Computed values

## Cl3Cu5S2 (space group Cm, no. 8)
DFT-r2SCAN results
formation energy: -0.48 eV per atom

## diantimony tritelluride (Sb2Te3) (space group P-3m1, no. 164)
r2SCAN+rVV10 results
net magnetic moment: 0.00 μB per atom

## B2NiReTa (space group Imm2, no. 44), (110) face, nonmagnetic calculation
DFT-PBEsol results
work function: 5.07 eV

## trititanium pentaoxide (Ti3O5) (space group Cmcm, no. 63)
r2SCAN+U with independent particles and r2SCAN+U's gap results
electronic permittivity by independent particles: 8.85
absorption coefficient at 589 nm: 13.07 per μm
limiting solar efficiency of a film 30 nm thick: 10.3 %

## cubic silver orthomolybdate, temperature: 300
Boltzmann equation in r2SCAN+U results
mean width of the phonons, as a share of their frequency, at 300 K by the Boltzmann equation in r2SCAN+U: 15.61 %

## IrRe3 (space group P63/mmc, no. 194)
DFT-r2SCAN results
shear modulus: 216 GPa
Young's modulus: 545 GPa

## Ta6CoSb (space group Pm-3)
DFT-r2SCAN results
shear modulus: 80 GPa
Young's modulus: 211 GPa

## CuHfRbS3 (space group Cmcm, no. 63)
DFT-r2SCAN results
density: 5.23 g/cm³
energy above competing phases: -98 meV/atom
cohesive energy: 4.80 eV/atom

## Ga4Sb2SeSn (space group I-42m, no. 121)
r2SCAN+rVV10 results
lattice thermal conductivity in its best direction at 300 K by the Boltzmann equation in r2SCAN: 11.65 W/(m K)

## scheelite-type strontium chromate(VI)
DFT-r2SCAN results
bulk modulus: 77 GPa

## ordered KGeTa0.5Nb0.5O5 (space group Pc, no. 7)
DFT-r2SCAN results
formation energy: -2.47 eV per atom

## Bi2KNi2SbZr2 (space group P3m1, no. 156)
DFT-r2SCAN results
density: 7.27 g/cm³
cohesive energy: 4.17 eV/atom